Calculated properties

We ran PBEsol ΔSCF on r²SCAN+rVV10 geometries on a surface Hf atom (bonded to 4 O, and to N of the adsorbate; 0.8 Å below the adsorbate-free surface's top heavy atom) beside reacted SiMe3(NHSiMe3) (split into C3H10NSi (on Hf) and C3H9Si (on O)) on clean monoclinic HfO2(001) slab (coverage 0.95 per nm²) (remark: its lab check passed, but had no case like this; the surface is metastable, as it has a lower form; other products may be lower; less sure for a transition metal in a compound) and found that its core-level Hf 4f7/2 binding-energy shift (relative to the substrate's own line) is -0.02 eV.